Computed values

compound, symmetry, functional, compression modulus [GPa]
monoclinic AlVW2O8, "P2/c, no. 13", r²SCAN+U, 230